We ran optB86b-vdW on ordered Ta₀.₄Nb₀.₆N in P-6m2 (remark: doubtful) and found that its density of electronic states g(E) within roughly 0.2 eV on either side of the Fermi level is 0.075 states/eV per atom.
We ran PBEsol on PtPd4CoSi3 in Pm and found that its density is 10.35 g/cm^3, its average nearest-neighbour interatomic distance is 2.417 Å, its unit cell dimension a is 6.390 Å, its cell length b is 3.394 Å, its c-axis lattice parameter is 6.456 Å and its ∠(a, c) of the conventional cell is 119.0 °.
When Hf₃Si₃N₈ in P-6 is calculated with PET-OMat-S+D3(BJ) (machine-learned potential), the wavenumber of the lowest-lying optical phonon at the Brillouin zone centre (negative if imaginary) is -147.3 1/cm.
When AlBN₂ in P-6m2 is calculated with r2SCAN+rVV10, the volume per atom is 12.3 Å³ per atom.